Computed values

We ran DFT (PBE) on tetragonal InN2Y (I41/amd) (remark: without LO-TO splitting) and found that its highest optical phonon frequency at Γ is 478 1/cm.
We ran DFT (PBEsol) on orthorhombic HfNbSi4Ti2 (Pmmm) and found that its mean density of states in a window of roughly ±0.2 eV centred on E_F is 0.578 states/eV per atom.
We ran PBE+U on La3Cr5SiO14 (P3) and found that its maximum site-projected spin moment is 2.960 μB.
We ran DFT-LDA on an ultrathin sheet of FeH2O2 and found that its net magnetic moment μ is 0.80 Bohr magnetons per atom.
We ran rigid-ion Morse (force field) on orthorhombic GeO8SiSn2 (Cmm2) (-1.5% isotropic strain within the (010) plane) (remark: without LO-TO splitting) and found that its highest optical phonon frequency at Γ is 973 1/cm.
When monoclinic ordered Hf0.5Zr0.5O2 (Pc) (-0.5% isotropic strain within the (001) plane) is calculated with DFT (PBEsol), the average volume per atom is 11.0 Å^3/atom.
When rhombohedral Ni3Ru (R-3m) is calculated with PET-OMat-S (machine-learned potential), the average volume per atom is 11.7 Å^3/atom.
When orthorhombic MgO4SiZn (I212121) is calculated with SevenNet-l3i5 (machine-learned potential) (remark: without LO-TO splitting), the highest optical phonon frequency at Γ is 902 1/cm.
We ran PBE+D3(BJ) on SnPt2Te6 (P-3m1) (-2.4% uniaxial strain along [0001], other dimensions held) and found that its mean density of states in a window of roughly ±0.2 eV centred on E_F is 0.434 states/eV per atom, its elastic strain energy is 3.726 meV per atom and its σ_uniaxial (tensile > 0) is -2.114 GPa.
When VSiC2 (P3m1) (spins ferromagnetic) is calculated with DFT (PBE), the a-axis length is 3.122 Å, the unit cell dimension c is 5.276 Å, the theoretical density is 3.842 g cm⁻³ and the mean nearest-neighbour distance is 1.915 Å.
We ran DFT (PBEsol) on hexagonal FeLaNi4 (P-6m2) (+2.4% equibiaxial strain in (11-20), other strain components zero) and found that its net magnetic moment μ is 0.63 Bohr magnetons per atom.
When trigonal CuILuN (P3m1) is calculated with PET-OMat-S (machine-learned potential), the formation enthalpy is -0.85 eV per atom.
We ran DFT (PBEsol) on BaHgF4 (R-3m) (at 2 GPa) and found that its a-axis length is 4.151 Å, its unit cell dimension c is 19.86 Å, its theoretical density is 6.958 g cm⁻³, its mean nearest-neighbour distance is 2.428 Å, its min. Hg–1NN distance is 2.335 Å and its largest Hg–ligand distance in the first coordination shell is 2.487 Å.
We ran SCAN on orthorhombic scandium niobate (Cmmm) (remark: doubtful: it includes the strain energy of another functional's geometry) and found that its formation enthalpy is -3.38 eV per atom.
We ran DFT (PBE) on tetragonal MoO8Pb2W (I-4) (uniaxial strain ∥ [110]: -1%) (remark: doubtful) and found that its hole effective mass m_h* harmonically averaged over directions is 1.482 m_0.
When tetragonal ordered Sn0.1Si0.9 (I-4m2) is calculated with DFT (PBEsol), the average volume per atom is 21.3 Å^3/atom.
We ran DFT (PBE) on monoclinic GeS6SiSn (Cc) (under 1 GPa pressure) and found that its largest Si–ligand distance in the first coordination shell is 2.172 Å and its ΔV/V is -4.735 %.
We ran DFT-LDA on orthorhombic NbSi2W (Pmc21) and found that its mean density of states in a window of roughly ±0.2 eV centred on E_F is 0.690 states/eV per atom.
We ran MEAM (force field) on trigonal Co2Mn (P-3m1) (under 2.5 GPa pressure) and found that its average volume per atom is 11.2 Å^3/atom.
When cubic Fe4HfY (F-43m) is calculated with DFT (PBEsol), the formation enthalpy is -0.19 eV per atom.
When trigonal Al2Co (P-3m1) (under 4 GPa pressure) is calculated with EAM (force field) (remark: without LO-TO splitting), the highest optical phonon frequency at Γ is 381 1/cm.
We ran DFT (PBE) on hexagonal ordered Sn0.5Si0.5O2 (P63) and found that its a-axis length is 5.391 Å, its unit cell dimension c is 9.447 Å, its theoretical density is 2.944 g cm⁻³ and its mean nearest-neighbour distance is 1.681 Å.
When rhombohedral AlInNSb (R3m) (-1% isotropic strain within the (0001) plane) is calculated with DFT-LDA, the relative change in the (0001) interplanar spacing is 0.807 %.
We ran PBE+D3(BJ) on trigonal SSeTeZn3 (P3m1) (-0.75% isotropic strain within the (0001) plane) and found that its m_e* is 0.11 m_0.
When Pd6Li6Zn2SnGe (Fmm2) is calculated with DFT-LDA, the mean density of states in a window of roughly ±0.4 eV centred on E_F is 0.393 states/eV per atom.
When CdZnO2 (P3m1) (+2% uniaxial strain along [0001]) is calculated with DFT (PBEsol), the average volume per atom is 13.9 Å^3/atom.
We ran DFT (PBEsol) on orthorhombic Al2NiTi (Pmc21) (+1% isotropic strain within the (100) plane) and found that its mean density of states in a window of roughly ±0.2 eV centred on E_F is 0.785 states/eV per atom, its elastic strain energy is 1.518 meV per atom and its mean in-plane stress (negative in compression) is 2.166 GPa.
When orthorhombic F5FeKNi (Imma) is calculated with PBE+U, the maximum site-projected spin moment is 3.780 μB.
We ran DFT-LDA on monoclinic Hg3S2Te (C2) (C2 ordering, 13% unlike pairs) and found that its formation enthalpy is -0.20 eV per atom.
We ran PW91 on Cs2SrV4O12 (P4/mmm) (+3% uniaxial strain along [001]) (remark: doubtful) and found that its hole effective mass m_h* harmonically averaged over directions is 3.283 m_0.
We ran MACE-MPA-0 (machine-learned potential) on trigonal Cu2GaO4Sc (P-3m1) and found that its K_0 is 131 GPa.
When Pd3Ge (Pm-3m) is calculated with PET-OMat-S (machine-learned potential), the polycrystalline longitudinal sound velocity is 4.791 km s⁻¹, the v_t (polycrystal) is 2.315 km s⁻¹ and the Debye temperature from elastic constants is 312.8 K.